Within LDA, famatinite Cu$_{3}$SbS$_{4}$ in I$\bar{4}$2m, tetragonal is found to have an electronic DOS in a window of about ±0.4 eV centered on the Fermi energy of 0.251 states/eV per atom.